DFT results

Al-terminated theta-CuAl2(110) joined to Al2-terminated theta-CuAl2(110) through 8.2 × 10¹⁴ atoms cm⁻² of silicon, sequence from the lowest layer up, close-packed atomic rows parallel to each other | GGA-PBEsol (remark: the same calculation in r2SCAN missed its lab check; an idealized interface; the parted faces rebuild) | minimum work of separation: 1.86 J/m²
the (311) twin boundary in C11b WSi2 | r2SCAN meta-GGA (remark: not checked against measurements) | work of separation into two free surfaces: 3.29 J/m²
hcp-Zr symmetric tilt GB, GB plane (22-41), tilt axis [1-100] | GGA-PBEsol (remark: not checked against measurements; may depend on the cell's size; the boundary is a wide layer) | work of separation into two free surfaces: 3.26 J/m²
Σ99 (557)[1-10] symmetric tilt grain boundary in diamond-cubic C | HSE06 hybrid DFT (remark: not checked against measurements; a lower structure may exist) | work of separation into two free surfaces: 7.31 J/m²
Σ17 (530)[001] symmetric tilt grain boundary in C11b MoSi2 | r2SCAN meta-GGA (remark: not checked against measurements) | work of separation into two free surfaces: 3.18 J/m²
symmetric Σ33 [1-10] (441) tilt GB of fcc-Al | RPBE (remark: not checked against measurements) | work of separation into two free surfaces: 1.35 J/m²
Σ17 (223)[1-10] symmetric tilt GB of CsCl-type NiAl | GGA-PBEsol (remark: not checked against measurements; the cut leaves faces that lie above the crystal's plain ones; may depend on the cell's size) | work of separation into two free surfaces: 3.79 J/m²
Σ9 (114)[1-10] symmetric tilt boundary in fcc Ir | GGA-PBEsol (remark: not checked against measurements; a lower structure may exist; the work of separation may be too high; may not be converged) | work of separation into two free surfaces: 5.19 J/m²
Σ57 (227)[1-10] symmetric tilt grain boundary in CsCl-type IrAl | r2SCAN meta-GGA (remark: not checked against measurements) | work of separation into two free surfaces: 3.79 J/m²
Σ3 (112)[1-10] symmetric tilt grain boundary in bcc Fe | GGA-PBEsol (remark: not checked against measurements) | work of separation into two free surfaces: 5.74 J/m²
Σ9 (111)/(-1-15)[1-10] asymmetric tilt grain boundary in rock-salt ZrN | GGA-PBEsol (remark: not checked against measurements) | work of separation into two free surfaces: 2.80 J/m²
Σ13 coincidence site lattice (431)[-111] symmetric tilt boundary in body-centred cubic Mo | RPBE (remark: not checked against measurements) | work of separation into two free surfaces: 3.90 J/m²